Formula	Symmetry	Theory	Remark	Energy of mixing from Ge3Si5 and C3Si5 in the Amm2 structure [meV/atom]
GeC$_2$Si$_5$	Amm2, orthorhombic	r²SCAN	doubtful: it includes the strain energy of another functional's geometry	183.8